Calculated properties

| Compound | Symmetry | Case | Method | Remark | Result |
|---|---|---|---|---|---|
| amorphous Ni₅₀Zr₅₀ with one added In atom | - | atom relaxed after insertion at the largest voids, unweighted mean over sites | RPBE on r2SCAN geometries | not checked against measurements; a learned potential made the glass | solution energy relative to bulk In 0.18 eV; solution energy at the easiest hop's saddle against bulk In 1.32 eV |
| NbN | P-6m2 | interstitial Ta | optB86b-vdW on r2SCAN geometries | not checked against measurements; the whole cell distorts, so it may depend on the cell's size; it pushes an atom of Nb off its site | solution energy of Ta relative to bulk Ta 11.23 eV |
| iridium monosilicide (IrSi) | Pnma | antimony substituting for silicon | r²SCAN | not checked against measurements | dissolution energy of Sb with elemental bulk Sb and Si as reference states 1.43 eV |
| tungsten disilicide (WSi₂) | I4/mmm | bound F–vacancy pair, with the vacancy on the W site,, F coordination: 1 Si, incl. E_f(V_W) vs. elemental W, F source: F₂ gas | PBEsol on rescaled r2SCAN geometries | not checked against measurements; vacancy energies converge slowly with the cell's size in this crystal | solution energy E_sol excluding zero-point energy 1.59 eV; ZPE-corrected solution energy (ZPE from r2SCAN) 1.62 eV |
| amorphous Ta₄₀W₃₅Si₂₅ with one added Ga atom | - | atom relaxed after insertion at the largest voids, unweighted mean over sites | r²SCAN | not checked against measurements; a learned potential made the glass; an estimate, as the glass settled further at some sites; the glass settled further at some sites | solution energy relative to bulk Ga 0.67 eV |
| cobalt disilicide (CoSi₂) | Fm-3m | iron substituting for cobalt | r²SCAN | not checked against measurements | dissolution energy of Fe with elemental bulk Fe and Co as reference states 1.04 eV |
| titanium monosilicide (TiSi) | Pnma | interstitial rhodium atom | PBEsol on r2SCAN geometries | not checked against measurements | solution energy of Rh relative to bulk Rh 2.66 eV |
| ditantalum nitride (Ta₂N) | P-31m | magnesium substituting for tantalum | r²SCAN | not checked against measurements | dissolution energy of Mg with elemental bulk Mg and Ta as reference states 1.03 eV |
| amorphous LaAlO₃ with one added Co atom | - | charge state q = +1, electron chemical potential at midgap, average over the cells' most stable sites | DD-PBE0 on r2SCAN geometries | not checked against measurements; a learned potential made the glass | E_sol (ref. free Co atom) -2.64 eV |
| iridium oxide (IrO₂) | P4₂/mnm | gold substituting for oxygen | PBEsol on r2SCAN geometries | not checked against measurements | heat of solution of gold (references: bulk Au, O₂) 7.19 eV |
| interstitial Zn in amorphous SiBCN containing 8% H | - | charge state q = +2, electron chemical potential at midgap, average over the cells' most stable sites | DD-PBE0 on r2SCAN geometries | not checked against measurements; the glass is a bond-switching model; charge or spin leaves the guest in some cells; the guest binds to a flaw of the glass in some cells; the glass settled further in some cells | E_sol (ref. free Zn atom) -0.38 eV |
| amorphous HfAl₂O₅ with one added Rh atom | - | charge state q = +2, electron chemical potential at midgap, average over the cells' most stable sites | r²SCAN | not checked against measurements; a learned potential made the glass; the glass settled further in some cells | solution energy relative to bulk Rh 2.95 eV; E_sol (ref. free Rh atom) -2.46 eV |